ScNaSTe (P2<sub>1</sub>/m) (Pm-ordered, unlike-pair fraction 56%) was studied in GGA-PBE, where its energy relative to the R3m order with 33% unlike pairs equals -2.250 meV/atom.